Calculated properties

At the r2SCAN+rVV10 level, Ni adatom on a free-standing 1T-HfSe2 monolayer with a nearest-neighbour Se divacancy across the layer, one vacancy in the top and one in the bottom face (relaxed adsorbed position, 46 atoms per periodic cell of the sheet) (remark: the spin state depends on the k-mesh) shows an energy of the highest occupied state referenced to the atom-side vacuum level of -4.95 eV and a lowest unoccupied level relative to vacuum on the atom side of -4.82 eV.
At the r2SCAN+rVV10 level, single Ru atom on suspended single-layer InSe with one V_Se in the top face (at its adsorption site for approach from above, sheet supercell of 63 atoms) shows an energy of the highest occupied state referenced to the atom-side vacuum level of -5.77 eV and a lowest unoccupied level relative to vacuum on the atom side of -4.40 eV.
At the r2SCAN+rVV10 level, Y adatom on freestanding h-BN monolayer with one B vacancy and 3 O substituents on its rim (relaxed adsorbed position, 71 atoms per periodic cell of the sheet) shows an energy of the highest occupied state referenced to the atom-side vacuum level of -3.14 eV and a lowest unoccupied level relative to vacuum on the atom side of -1.96 eV.
According to r2SCAN+rVV10, one tantalum atom on an unsupported 1T-phase PtS2 monolayer with one sulfur vacancy on the upper side (at its adsorption site for approach from above, sheet supercell of 47 atoms) has an energy of the highest occupied state referenced to the atom-side vacuum level of -5.73 eV and a lowest unoccupied level relative to vacuum on the atom side of -5.22 eV.
According to HSE06+rVV10 on r2SCAN+rVV10 geometries, one Sn atom on free-standing monolayer 1H-WSe2 with a vacancy of one W and all its six Se neighbours (where it lands, in a periodic sheet of 74 atoms) has an energy of the highest occupied state referenced to the atom-side vacuum level of -5.56 eV and a lowest unoccupied level relative to vacuum on the atom side of -4.88 eV.
At the r2SCAN+rVV10 level, single K atom on free-standing ML 1H-MoSe2 with one empty Se column (relaxed adsorbed position, 79 atoms per periodic cell of the sheet) shows an energy of the highest occupied state referenced to the atom-side vacuum level of -4.31 eV and a lowest unoccupied level relative to vacuum on the atom side of -3.72 eV.
At the HSE06+rVV10 on r2SCAN+rVV10 geometries level, one Mo atom on free-standing monolayer 1H-MoS2 with three empty S columns about one ring (where it lands, in a periodic sheet of 75 atoms) shows an energy of the highest occupied state referenced to the atom-side vacuum level of -5.91 eV and a lowest unoccupied level relative to vacuum on the atom side of -4.75 eV.
At the HSE06+rVV10 on r2SCAN+rVV10 geometries level, one V atom on free-standing monolayer h-BN with a divacancy (where it lands, in a periodic sheet of 70 atoms) shows an energy of the highest occupied state referenced to the atom-side vacuum level of -4.88 eV and a lowest unoccupied level relative to vacuum on the atom side of -2.25 eV.